| Formula | Space group | Functional | Mean interband ε2 from 800 to 2500 nm |
|---|---|---|---|
| SnAg5Se5 | C2/m | r²SCAN | 10 |
| Pd9Ga2Te | P4/mmm | r²SCAN | 46 |
| Rh3LaBP | Cmcm | r²SCAN | 26 |
| ordered CoSe0.5S1.5 | P-3m1 | r²SCAN+rVV10 | 25 |
| Sn2Zn4Sc3 | C2/m | r²SCAN | 28 |
| Pd4MgLa2As3 | P-4m2 | r²SCAN | 27 |
| Hf3Cu2Al4 | C2/m | r²SCAN | 27 |
| Ni4Ca3Si4N3 | I4/mmm | r²SCAN | 24 |
| Sn4Mg4Ca3 | Immm | r²SCAN | 4.8 |
| TaAl4 | I4/m | r²SCAN | 20 |
| BaPdInGe2 | I4mm | r²SCAN | 52 |
| Sn4RuNiCa2 | Amm2 | r²SCAN | 30 |